Calculated properties

With HSE03, we obtain for TaSiP (P4/nmm, no. 129) an elastic constant C33 of 458.0 GPa, an elastic constant C44 of 107.7 GPa, a polycrystalline Poisson's ratio ν (Hill average) of 0.222, a longitudinal wave speed cL in a polycrystal of 6.421 km/s, a vt (polycrystal) of 3.840 km/s and an elastic Debye temperature θD of 513.1 K. With DFT-PBEsol, we obtain for CaY2Zn2Au (I4mm) an elastic constant C33 of 90.68 GPa, an elastic constant C44 of 37.35 GPa, a polycrystalline Poisson's ratio ν (Hill average) of 0.283, a longitudinal wave speed cL in a polycrystal of 3.905 km/s, a vt (polycrystal) of 2.149 km/s and an elastic Debye temperature θD of 252.7 K.